cubic hafnium mononitride (space group No. 225), V_Hf–Cl complex, Cl next to 6 N and 4 Hf, including the vacancy's formation, Cl taken from Cl2 gas, removed Hf referred to the pure element; RPBE on rescaled r2SCAN geometries (remark: not checked against measurements); solution energy without ZPE correction 4.94 eV; dissolution energy with r2SCAN zero-point correction 4.98 eV
Ir_i in amorphous GeSe2, charge -1, Fermi level at mid-gap, mean over cells' lowest sites; HSE06 on r2SCAN geometries (remark: not checked against measurements; a learned potential made the glass; the guest binds to a flaw of the glass in some cells); insertion energy relative to an isolated Ir atom -7.14 eV
glassy GeO2, one H2 molecule, at one cell's lowest site, centred 3.01 Å from the nearest atom of the undisturbed glass, closest contact H to O 2.75 Å; r2SCAN on r2SCAN+rVV10 geometries (remark: not checked against measurements; a learned potential made the glass); solution energy E_sol (gas-phase reference, negative = bound) -0.07 eV
cubic scandium trialuminide (space group No. 221), Cd_Al center, rich limits set by the pure elements or spontaneous vacancies, ignoring other compounds; optB86b-vdW on r2SCAN geometries (remark: not checked against measurements); heat of solution of bulk cadmium at the Al-rich limit 0.40 eV; heat of solution of bulk cadmium at the Sc-rich limit -0.24 eV